When stannite-type Cu2CdGeTe4 is calculated with LDA (remark: doubtful: it includes the strain energy of another functional's geometry), the energy of formation is -0.12 eV per atom.
We ran RPA@r²SCAN on AlSH (P-6m2) (remark: doubtful: it includes the strain energy of another functional's geometry) and found that its energy of formation is -0.26 eV per atom.